DFT results

Crystal & Space group & Functional & Calculated Eg [eV] \\
\hline
BaSr3Mg2As4 & Cm, No. 8 & evGW@r2SCAN & 1.8 \\
BaCd3O4 & Cmmm, No. 65 & EV93 & 0.2 \\